Computed values

Compound	Symmetry	System	Method	Remark	Result
Ir	Fm-3m	tin atoms randomly occupying iridium lattice sites, 5.8 per 100 lattice sites	r2SCAN on PBEsol geometries	-	N(E$_F$) 0.85 states/(eV atom)
PtAl$_2$	Fm-3m	freestanding [110]-oriented nanowire, 1.05 nm in diameter,, 21 atoms per repeat, as Al14Pt7	PBEsol + non-self-consistent spin-orbit coupling on rescaled r2SCAN geometries	partly reconstructed from the ideal cut	N(E$_F$) 0.486 states/(eV atom)
CoSi$_2$	Fm-3m	freestanding 1.24 nm thick membrane with (100) surface orientation, made, 9 atomic layers, both faces Si-terminated, with 7.1 O atoms/nm² adsorbed in an ordered layer on the top face	r2SCAN meta-GGA	magnetic here, unlike the bulk, perhaps spuriously	N(E$_F$) per atom of the conductor 0.309 states/(eV atom)
amorphous Ru60Si15O25	-	melt-quenched	GGA-PBEsol	its elements have begun to separate, so it may depend on the cell's size; not fully relaxed; a learned potential made the glass	electronic density of states at the Fermi energy 0.69 states/(eV atom)
Ni$_2$Si	Pnma	freestanding [010]-oriented nanowire, 0.81 nm in diameter,, 18 atoms per repeat, as Ni12Si6	RPBE on rescaled r2SCAN geometries	partly reconstructed from the ideal cut	N(E$_F$) 0.564 states/(eV atom)
Re	P63/mmc	free-standing 0.77 nm diameter [10-10] nanowire, 15 atoms per repeat	PBEsol + non-self-consistent spin-orbit coupling on rescaled r2SCAN geometries	-	N(E$_F$) 0.896 states/(eV atom)
TiN	Fm-3m	fluorine atoms randomly occupying nitrogen lattice sites, 2.9 per 100 lattice sites, or 6% of the N sites	GGA-PBEsol	-	N(E$_F$) 0.41 states/(eV atom)
Sc$_2$Al	P6$_3$/mmc	scandium atoms randomly occupying aluminum lattice sites, 5.9 per 100 lattice sites, or 18% of the Al sites	LDA on PBEsol geometries	-	N(E$_F$) 1.3 states/(eV atom)
Ni	Fm-3m	freestanding 2.2 nm thick membrane with (111) surface orientation, made, 11 atomic layers	GGA-PBEsol	-	N(E$_F$) 1.71 states/(eV atom)
Mo	Im-3m	randomly placed W atoms on Mo sites, 25.0 per 100 lattice sites	LDA on PBEsol geometries	-	N(E$_F$) 0.54 states/(eV atom)
Pt$_2$Al$_3$	P-3m1	freestanding 3.11 nm thick membrane with (0001) surface orientation, made, 30 atomic layers, both faces Al-terminated and cut 0.97 Å above the next Pt layer	PBEsol on rescaled r2SCAN geometries	-	N(E$_F$) 0.196 states/(eV atom)
Ru	P63/mmc	randomly placed Nb atoms on Ru sites, 12.0 per 100 lattice sites	r2SCAN on PBEsol geometries	-	N(E$_F$) 0.78 states/(eV atom)
Cu2Al3	P-3m1	free-standing 0.41 nm thick (11-20) film, 2 atomic layers	r2SCAN meta-GGA	-	N(E$_F$) 0.291 states/(eV atom)
Al	Fm-3m	hafnium atoms randomly occupying aluminum lattice sites, 2.9 per 100 lattice sites	LDA on PBEsol geometries	-	N(E$_F$) 0.42 states/(eV atom)
ZrN	Fm-3m	tantalum atoms randomly occupying zirconium lattice sites, 12.0 per 100 lattice sites, or 24% of the Zr sites	r2SCAN on PBEsol geometries	-	N(E$_F$) 0.34 states/(eV atom)
IrAl	Pm-3m	randomly placed interstitial N atoms, 11.8 per 100 lattice sites, begun on the site that a DFT search chose	GGA-PBEsol	the interstitials may not be on their most stable site; many interstitials left their starting site; not fully relaxed	N(E$_F$) 0.22 states/(eV atom)
Nb	Im-3m	nitrogen atoms inserted at random interstitial positions, 6.0 per 100 lattice sites	LDA on PBEsol geometries	-	N(E$_F$) 1.1 states/(eV atom)
OsSi	Pm-3m	freestanding 0.44 nm thick membrane with (100) surface orientation, made, 3 atomic layers, both faces Si-terminated	PBEsol + non-self-consistent spin-orbit coupling on rescaled r2SCAN geometries	-	N(E$_F$) 0.421 states/(eV atom)
VSi$_2$	P6$_2$22	freestanding 1.05 nm thick membrane with (0001) surface orientation, made, 5 atomic layers	RPBE on rescaled r2SCAN geometries	-	N(E$_F$) 0.576 states/(eV atom)
Rh	Fm-3m	sulfur atoms randomly occupying rhodium lattice sites, 5.8 per 100 lattice sites	r2SCAN on PBEsol geometries	many defects may have changed form on relaxing	N(E$_F$) 1.2 states/(eV atom)
amorphous Ru72Al18C10	-	melt-quenched	GGA-PBEsol	some light atoms bonded to each other; a learned potential made the glass	electronic density of states at the Fermi energy 0.85 states/(eV atom)